Simulation summary

Ti₄Au₄Al₃Tl in No. 215 / vdW-DF-cx / calculated band gap E_g 0.6 eV
Ni₄AuGa₃ in No. 123, neutral antisite gold on the gallium sublattice (site 1 of 3), 32 atoms per supercell, pure elements as reference / HSE (remark: doubtful: it includes the strain energy of another functional's geometry) / E_form 1.2 eV
TiNb₂Mo in No. 216, (1 1 0) slab, slab thickness = 4.5 Å / GGA-PBEsol / γ_surf 2.4 J/m²
Ca2Pd4InSb3 in P-4m2, neutral Sb vacancy (4-fold site), 30-atom cell, from the pure elements / BEEF-vdW (remark: doubtful: it includes the strain energy of another functional's geometry) / E_form 1.3 eV
MnC6N6H8O2 in C2/m / rVV10 / calculated maximum bandgap in the neighbourhood of the Fermi energy 1.779 eV / calculated occupied-unoccupied gap 1.779 eV
ScAl4N5 in Cm / r²SCAN / length of lattice vector a 10.49 angstrom / b 3.151 angstrom / length of lattice vector c 7.769 angstrom
BiGaO₃ in No. 148, oxygen-site sulfur, 1 of 24 replaced / vdW-DF2 (remark: doubtful: it relaxed to a cell whose proportions differ from the given one's by over 8%) / calculated maximum bandgap in the neighbourhood of the Fermi energy 2.472 eV / calculated occupied-unoccupied gap 2.472 eV
CdHg₂STe₂ in No. 5, neutral vacant tellurium site, simulation box of 24 atoms / HSE / calculated maximum bandgap in the neighbourhood of the Fermi energy 2.078 eV / calculated occupied-unoccupied gap 2.078 eV